With BEEF-vdW, we obtain for Cd5Rb (P6/mmm) a density of states within about 0.2 eV of the Fermi level of 0.473 states/eV per atom. With HSE06, we obtain for palladium (+2.4% [110] uniaxial strain) a density of states within about 0.2 eV of the Fermi level of 1.507 states/eV per atom and a mean Fermi velocity of 3.764 10⁵ m/s. With LDA, we obtain for Au4V (I4/mmm) a density of states within about 0.2 eV of the Fermi level of 0.621 states/eV per atom. With PBEsol, we obtain for Zn2Mg2BeTe5 (R3m) (uniaxial [1-100] strain of +2.4%, laterally clamped) an energy relative to the unstrained cell of 3.585 meV/atom and a uniaxial stress, positive in tension of 1.638 GPa. Calculations on Al2GaInN4 (I-42m) (under biaxial strain of +1.2% in the (001) plane) with PBEsol on HSE06 bands + spin-orbit coupling yield an electron mobility at 300 K (mean over directions) of 942.0 cm²/(V s), an electron mobility at 300 K (in the strained plane, on average) of 995.8 cm²/(V s), an electron mobility at 300 K (normal to the strained plane) of 834.4 cm²/(V s), a hole mobility at 300 K (mean over directions) of 59.06 cm²/(V s), a hole mobility at 300 K (in the strained plane, on average) of 58.59 cm²/(V s) and a hole mobility at 300 K (normal to the strained plane) of 60.01 cm²/(V s). Calculations on In4NAs3 (Amm2) (on the lattice of In4NP3) with r2SCAN yield a mean distance to the nearest neighbour of 2.359 Å and a mean distance from the As site to its 4 nearest neighbours of 2.553 Å. Calculations on RbPtO6Cl (P312) (-1% uniaxial strain along [0001]) with r2SCAN0+SOC yield a theoretical band gap of 4.4 eV. Calculations on Sn5SSeTe3 (Cm) with PET-MAD-S 1.6 (machine-learned potential) yield a shear modulus (Hill average) of 16.62 GPa, a Young's modulus (Hill average) of 41.55 GPa, a Poisson's ratio (Hill average) of 0.250, a longitudinal speed of sound in a polycrystal of 2.901 km/s, a transverse speed of sound in a polycrystal of 1.675 km/s and an elastic Debye temperature of 177.2 K. Calculations on InGa3Sb4 (P-4m2) with PET-MAD-S 1.6 (machine-learned potential) yield a shear modulus (Hill average) of 26.01 GPa, a Young's modulus (Hill average) of 65.68 GPa, an elastic constant C11 of 85.44 GPa, an elastic constant C12 of 17.57 GPa, an elastic constant C13 of 34.71 GPa and an elastic constant C33 of 70.33 GPa. Calculations on BiScSe3 (P2_1/m) with LDA yield a theoretical smallest direct gap of 0.988 eV. With HSE06, we obtain for Mg2Pd2Al (Immm) (remark: without LO-TO splitting) a top optical phonon of 372 cm-1. With rMS-RPBEl, we obtain for bismuth oxytelluride (I4/mmm) a density of states within about 0.2 eV of the Fermi level of 0.057 states/eV per atom.